alpha-alumina (space group R-3c, #167), (Si<sub>Al</sub>–Y<sub>Al</sub>) defect complex, charge 0, spin 1/2, about C3 symmetry, nucleus: Y with 6 O at 2.14 to 2.17 Å, part of the defect, 2.78 Å from the atom with the most spin
functional: DD-PBE0 on HSE06 geometries
remark: this charge is never the stable one; the isotropic part lacks core polarization
isotropic part of the ⁸⁹Y hyperfine tensor: -2.73 MHz
⁸⁹Y uniaxial hyperfine constant (A∥ − a<sub>iso</sub>)/2: -1.36 MHz